Task: estimate the r2SCAN+rVV10 result for Si6GeSn5 in P3m1.
Answer: calculated band gap 0.00 eV

Task: estimate the r2SCAN+rVV10 result for PdAu3 in Fmmm.
Answer: V/N 16.5 Å³/atom